DFT results

an isolated pair of neutral He and O atoms, lowest electronic state found, head-on collision, by centre-of-mass energy | scalar-relativistic PBE0 (remark: not checked against measurements) | r_min(E = 1000 eV) 0.1225 Å | r_min(E = 3000 eV) 0.0556 Å
OH-terminated amorphous InGaZnO4 (6.9 OH nm⁻²), Ga atom (bonded to 3 C, and to O of the surface) of intact adsorbed GaEt3, adsorbate coverage of 0.86 per nm² | r²SCAN ΔSCF on r²SCAN+rVV10 geometries (remark: not checked against measurements; one small patch, and a learned potential made the glass; the surface is metastable, as it has a lower form) | core-level Ga 2p3/2 binding-energy shift (relative to Ga bonded to 3 C in gaseous GaEt3) -1.96 eV | initial-state part of the Ga 2p3/2 shift (relative to Ga bonded to 3 C in gaseous GaEt3) -1.04 eV | final-state (screening) part of the Ga 2p3/2 shift (relative to Ga bonded to 3 C in gaseous GaEt3) -0.92 eV
a-Ga2O3, Ga atom (neighbours O at 1.89, 1.91, 1.97 and 2.07 Å; H at 1.60 Å; nearest metal Ga at 2.93 Å; 1.6 Å from the defect) at an O vacancy holding two H (charge 0; as two H on metals; the missing O was bonded to 3 Ga; nearest metals Ga at 1.7 Å, Ga at 1.9 Å, Ga at 2.1 Å, Ga at 2.9 Å and Ga at 3.2 Å) | HSE06 ΔSCF on r²SCAN geometries (remark: not checked against measurements; a learned potential made the glass) | ΔBE(Ga 2p) relative to the Ga mean in the defect-free film 0.13 eV
clean Si(001)-2×1 with rebonded SB steps, reaction PH3(g) → PH2* + H* (dissociative adsorption) at two neighbouring rebonded atoms at a step's foot (bare Si and bare Si), 4.73 nm² cell | r²SCAN+rVV10 (remark: this method missed its lab check on barriers; a structure isn't fully relaxed; other bonds change too; the steps were kept buckled, though a level form with spins is lower in some methods) | E_a,rev 1.45 eV
bare NiAl (110) substrate, Se atom (bonded to 2 Ni and 2 Al of the surface) of reacted H2Se (split into Se (on Al and Ni) and 2 × H (on Ni)), adsorbate coverage of 1.08 per nm² | r²SCAN ΔSCF on r²SCAN+rVV10 geometries (remark: not checked against measurements; other products may be lower) | shift in Se 3d5/2 core ionisation energy (binding energy plus adsorbate-free surface work function) relative to selenium attached to 2 H in H2Se gas -3.65 eV | initial-state Se 3d5/2 binding energy shift (vs. Se bound to 2 H in gaseous H2Se, work function of the adsorbate-free surface added) 0.43 eV | screening contribution to the Se 3d5/2 binding energy shift with respect to Se bound to 2 H in gaseous H2Se, with the work function of the adsorbate-free surface added -4.08 eV
bare Cu(111), ordered monolayer of the thiol C11H24OS (R-SH → RS* + ½ H2, R = 11-hydroxyundecyl) | rev-vdW-DF2 (remark: not checked against measurements; without the metal adatoms that real thiolates bind; a small difference, which magnifies errors) | ΔE per added molecule (3.64 → 4.55 molecules/nm², ΔE < 0 favorable) -1.9 eV | ΔE per added molecule (4.55 → 5.21 molecules/nm², ΔE < 0 favorable) -2.5 eV
SiCl2F2* on the Si-terminated RhSi(011) surface (MnP structure type, axes b < a < c) | detailed balance with unit sticking on r²SCAN+rVV10//rev-vdW-DF2 (remark: the same calculation in rev-vdW-DF2 missed its lab check on binding energies) | log10(k_d/s⁻¹) for desorption at 200 °C 11.9 | log10(k_d/s⁻¹) for desorption at 300 °C 12.5 | log10(k_d/s⁻¹) for desorption at 400 °C 12.9
amorphous multicomponent oxide with In, Ga and Zn cations in a mole ratio of 1:3:6, Ga atom (bonded to 5 O at 1.86 to 2.03 Å), sample 2, generated by quenching, no defect introduced | r²SCAN with semicore states (remark: such values missed their lab check; a learned potential made the glass) | ⁷¹Ga quadrupolar coupling constant C_Q -14.4 MHz
5-coordinate surface site on α-AlF3(01-12), reaction Al(NMe2)2* + F* + Ga(NMe2)3(g) → Al(NMe2)3* + GaF(NMe2)2(g) at a top Al atom (originally bonded to 5 F), 1.92 nm² slab cell | RPBE//r²SCAN+rVV10 (remark: not checked against measurements; a state may be metastable) | energy change on ligand uptake 1.00 eV
gas-phase ion-pair formation e⁻ + TiCl4(OMe2) → TiCl4⁻ + Me2O⁺ + e⁻ | ωB97M-V//ωB97X-D3(BJ) (remark: not checked against measurements) | E_th (thermochemical, 0 K) 7.04 eV
RuCl2⁻(g) → RuCl⁻(g) + Cl(g) | ωB97M-V//ωB97X-D3(BJ) (remark: not checked against measurements) | ΔE of dissociation at 0 K 5.32 eV
Si3N4(0001) (β phase, NH2: 6.0 nm⁻², NH: 6.0 nm⁻²), C atom (in C5H15N2Si; bonded to 3 H and N; one of 4 alike) of the adsorbed product of the step N-H* + SiMe2(NMe2)2 → N-SiMe(NMe2)2* + CH4, adsorbate coverage of 0.67 per nm² | HSE06 ΔSCF on r²SCAN+rVV10 geometries (remark: its lab check passed, but had no case like this; the product may have lower forms) | E_B(C 1s) (adsorbate-free surface E_vac = 0, calibrated to one experimental line) 289.84 eV
InSb, point defect Ru_i | DD-RSH-CAM (remark: the guest may have taken a host atom's site) | closest ruthenium–antimony distance, charge state +1 2.61 Å | closest ruthenium–indium distance, charge state 0 2.61 Å
amorphous HfO2 surface with an OH density of 6.7 nm⁻², reaction [C2H5O]* + HfI4 → I* + [C2H5O]HfI3 at a full inhibitor layer of ethanol (bound by EtOH + OH* → C2H5O* + H2O; 5.9 per nm²), less one molecule per cell,, in-plane cell area 1.19 nm² | HSE06-D3(BJ)//r²SCAN+rVV10 (remark: not checked against measurements; a lower path may exist; from a constrained structure, not a true saddle; one patch of a glass that a learned potential made; the top may be a constrained point on the way into the layer) | transition-state energy referenced to the reactants at infinite separation -0.50 eV
aqueous [In(C2H3O3)(H2O)4]²⁺ ion, octahedral, singlet, ligand bound by 1 alcohol OH and 1 carboxyl O, protonated at coordinated alcohol O; ligand, in any protonation state: glycolate | B3LYP-D4/C-PCM with no outer waters | oxygen–hydrogen bond length for the most positive hydrogen 0.975 Å | zero-point energy (ZPE) 407.4 kJ mol⁻¹ | CN(In) 6
AlN (wurtzite), Sc content 25% of cation sites, (0001) film, -1% biaxial strain, one Al36Sc12N48 SQS | GGA-PBEsol (remark: not checked against measurements) | a-axis lattice constant 3.194 Å | c 5.045 Å
Mn substituting for Sc at the Σ3 (112)[1-10] symmetric tilt grain boundary in L12 Al3Sc, one solute atom per 1.64 nm² | GGA-PBEsol (remark: not checked against measurements; the cut leaves faces that lie above the crystal's plain ones) | Rice-Wang strengthening energy per solute atom (positive = strengthening, negative = embrittling), solute left at its as-cleaved site 0.18 eV
gas-phase reaction PMe3 + HF → PMe2F + CH4 | transition-state theory on ωB97M(2)//PBE0-D3(BJ) (remark: not checked against measurements; the barrier from the reactants' complex may be much higher) | log10 k_eff (s⁻¹) per molecule at 100 Pa co-reactant pressure and 200 °C -24.2 | log10 k_eff (s⁻¹) per molecule at 100 Pa co-reactant pressure and 300 °C -19.4 | log10 k_eff (s⁻¹) per molecule at 100 Pa co-reactant pressure and 400 °C -16.0
an O vacancy near the interface of amorphous Al2O3 on amorphous InGa3Zn2O8, 1.2 Å into the amorphous Al2O3 from interface 1, at a site bonded to 2 Al + 1 Ga | HISS (remark: one site in one model; a metastable level in HSE06; includes a wider rearrangement of the stack; not converged with the cell's size; the same calculation in HSE06 missed its lab check) | (+1/0) charge transition level above the VBM of amorphous InGa3Zn2O8 3.27 eV
gas-phase dissociative electron attachment e⁻ + FeMe → Fe⁻ + CH3 | CCSD(T)//ωB97X-D3(BJ) (remark: not checked against measurements; spin-contaminated) | E_th (thermochemical, 0 K) 1.77 eV
3C-SiC, point defect Sn_C, 1e20 neutral defects per cm³ at 300 K, in the relaxation time approximation | HSE06 (partly with r²SCAN force constants) + T-matrix and Boltzmann transport (remark: the same calculation in r2SCAN missed its lab check; may not be converged in the phonon mesh) | ν at 50% cumulative κ_L 2.3 THz | MFP at the 50% point of the phonon thermal conductivity accumulation function 790 nm
protolytic elimination of HCl from MoCl5 + N2H4 to form Mo(NH2NH)Cl4 in the gas phase | CCSD(T)//ωB97X-D3(BJ) (remark: the same calculation in ωB97M-V missed its lab check on transition metals' reaction enthalpies) | molar reaction enthalpy Δ_rH at T = 298 K -63.2 kJ mol⁻¹
pair of neutral C and Si atoms in vacuum, head-on impact, CM-frame energies, lowest electronic state obtained | scalar-relativistic ωB97M-V (remark: not checked against measurements) | r_min(E = 1000 eV) 0.2885 Å | r_min(E = 3000 eV) 0.1603 Å
gaseous Mo(CO)5(py), py: pyridine | ωB97M-V//PBE0-D3(BJ) | ground-spin-state multiplicity 1